crystal; symmetry; expt.; method; remark; refractive index; n_max − n_min
rock-salt strontium monoselenide; Fm-3m; refractive index 2.22 (at 589 nm); HSE06 hybrid DFT; of the electrons alone, at long wavelengths; 2.15; 0.000